First-principles data

a-SiO2 (4.1 OH/nm²), C atom (in a molecule with no bond to the surface; bonded to 3 H and Si; one of 3 alike) of intact adsorbed trimethyl(pyrrolidino)silane, coverage 0.69 per nm² / HSE06 ΔSCF on r²SCAN+rVV10 geometries (remark: not checked against measurements; one small patch, and a learned potential made the glass; the surface is metastable, as it has a lower form; at best metastable, as a reacted form is lower) / core-level C 1s binding-energy shift (relative to C bonded to 3 H and Si in gaseous SiMe3(NC4H8)): 0.52 eV